When ZrTa2TiB4 (Pmm2) is calculated with PET-MAD-S 1.6 (machine-learned potential), the volume is 11.6 Å^3/atom.